Computed values

When Zn2SnGeO6 [R3] (-1.5% biaxial strain in the (0001) plane) is calculated with PBE, the energy relative to the unstrained cell is 6.094 meV/atom and the mean in-plane stress, positive in tension is -5.824 GPa.

We ran PET-OMat-S (machine-learned potential) on K3As [Fm-3m] (-1% isotropic strain within the (110) plane) and found that its energy relative to the unstrained cell is 0.695 meV/atom and its mean in-plane stress, positive in tension is -0.329 GPa.

We ran GFN1-xTB (tight binding) on InAl2As3 [P3m1] (+0.8% uniaxial deformation along [0001]) and found that its energy relative to the unstrained cell is 0.338 meV/atom and its uniaxial stress, positive in tension is 0.552 GPa.

We ran PBEsol on Ge3Si3N8 [Pm] (-1.5% isotropic strain within the (100) plane) and found that its energy relative to the unstrained cell is 6.623 meV/atom and its mean in-plane stress, positive in tension is -6.120 GPa.

When SiSn [Pmma] (+1.5% biaxial strain in the (001) plane, other dimensions held) is calculated with GFN1-xTB (tight binding), the energy relative to the unstrained cell is 5.448 meV/atom and the mean in-plane stress, positive in tension is 2.134 GPa.

We ran PBE+D3(BJ) on MgAl2SnO6 [P-3m1] (-2% isotropic strain within the (0001) plane) and found that its energy relative to the unstrained cell is 10.03 meV/atom and its mean in-plane stress, positive in tension is -7.200 GPa.

When MgZnSi2O6 [R3] (+1.5% isotropic strain within the (10-10) plane) is calculated with rigid-ion Morse (force field), the energy relative to the unstrained cell is 4.369 meV/atom and the mean in-plane stress, positive in tension is 4.831 GPa.

We ran PET-MAD-S 1.6 (machine-learned potential) on VNbCB [R3m] (+2% uniaxial deformation along [0001]) and found that its energy relative to the unstrained cell is 5.075 meV/atom and its uniaxial stress, positive in tension is 7.673 GPa.

When CdZnSSe [P3m1] (+0.5% isotropic strain within the (0001) plane) is calculated with PBE, the energy relative to the unstrained cell is 0.241 meV/atom and the mean in-plane stress, positive in tension is 0.489 GPa.

When Mg2Ti3O8 [P6_3mc] (+1.5% strain along [0001], no Poisson relaxation) is calculated with PBEsol, the energy relative to the unstrained cell is 1.224 meV/atom and the uniaxial stress, positive in tension is 2.521 GPa.

We ran GFN1-xTB (tight binding) on SnSiGe2 [Cm] (+2% uniaxial strain along [100], other dimensions held) and found that its energy relative to the unstrained cell is 3.639 meV/atom and its uniaxial stress, positive in tension is 2.254 GPa.

When Rb8SnGeS8 [F-43m] (+1.5% uniaxial strain along [001]) is calculated with PBEsol, the energy relative to the unstrained cell is 0.488 meV/atom and the uniaxial stress, positive in tension is 0.346 GPa.

We ran PBEsol on rock-salt RbCl [Fm-3m] (+3% isotropic strain within the (001) plane) and found that its energy relative to the unstrained cell is 6.825 meV/atom and its mean in-plane stress, positive in tension is 1.024 GPa.

When rock-salt KF (+1% uniaxial deformation along [111]) is calculated with PBE+D3(BJ), the energy relative to the unstrained cell is 0.211 meV/atom and the uniaxial stress, positive in tension is 0.358 GPa.

When zinc-blende CdTe [F-43m] (+1% uniaxial strain along [111], other dimensions held) is calculated with PBE+D3(BJ), the energy relative to the unstrained cell is 0.705 meV/atom and the uniaxial stress, positive in tension is 0.638 GPa.

When SnGeO4 [P2_1/c] (+1% isotropic strain within the (001) plane) is calculated with PET-OMat-S (machine-learned potential), the energy relative to the unstrained cell is 1.976 meV/atom and the mean in-plane stress, positive in tension is 2.792 GPa.

When Li3VO4 [Pnma] (+3% uniaxial strain along [001], other dimensions held) is calculated with r2SCAN, the energy relative to the unstrained cell is 2.245 meV/atom and the uniaxial stress, positive in tension is 2.713 GPa.

We ran PBE+D3(BJ) on BiSbS3 [R3m] (+3% strain along [1-100], no Poisson relaxation) and found that its energy relative to the unstrained cell is 6.013 meV/atom and its uniaxial stress, positive in tension is 2.722 GPa.

When W2SSe3 [C2/m] ([010]–[100] shear strain: +1.5%) is calculated with PET-OMat-S+D3(BJ) (machine-learned potential), the energy relative to the unstrained cell is 0.234 meV/atom and the shear stress is 0.256 GPa.

We ran MACE-MPA-0+D3(BJ) (machine-learned potential) on InGa5Se4S2 [Cm] (+3.6% equibiaxial strain in (100), other strain components zero) and found that its energy relative to the unstrained cell is 15.67 meV/atom and its mean in-plane stress, positive in tension is 2.593 GPa.

When Cu2CdGeTe4 [I-4] (-0.75% biaxial strain in the (110) plane) is calculated with PBE, the energy relative to the unstrained cell is 0.803 meV/atom and the mean in-plane stress, positive in tension is -0.586 GPa.

When AlTaO4 [Cmmm] (+1% biaxial strain in the (100) plane) is calculated with PBEsol, the energy relative to the unstrained cell is 3.822 meV/atom and the mean in-plane stress, positive in tension is 5.760 GPa.

When ScVC2 [R-3m] (+2.4% equibiaxial strain in (10-10), other strain components zero) is calculated with PET-OMat-S (machine-learned potential), the energy relative to the unstrained cell is 18.92 meV/atom and the mean in-plane stress, positive in tension is 11.34 GPa.

When Zn4InGaO7 [P6_3/mmc] (+1.2% isotropic strain within the (0001) plane) is calculated with PBE, the energy relative to the unstrained cell is 2.431 meV/atom and the mean in-plane stress, positive in tension is 2.760 GPa.